Computed values

At the r2SCAN on HSE06 geometries level, N_{O} in c-In2O3 (charge +3, spin 1, about C1 symmetry, nucleus: In with 5 O at 2.09 to 2.19 Å, 2.62 Å from the atom with the most spin) shows a quadrupolar coupling constant CQ of ¹¹⁵In of 280 MHz and a site spin magnetisation (Voronoi-cell integration) of 0.010 electrons.
At the r2SCAN on HSE06 geometries level, N_{O}-v_{In} in ZnGaInO4 (P2/m, no. 10) (Ga and Zn ordered in rows, charge 0, spin 1, on the In site with 6 O at a mean 2.19 Å and the O site with 1 Ga and 3 In at a mean 2.15 Å, about C1 symmetry, nucleus: In with 5 O at 2.10 to 2.24 Å and 1 N at 2.36 Å, 2.36 Å from the atom with the most spin) shows a quadrupolar coupling constant CQ of ¹¹⁵In of 173 MHz and a site spin magnetisation (Voronoi-cell integration) of 0.040 electrons.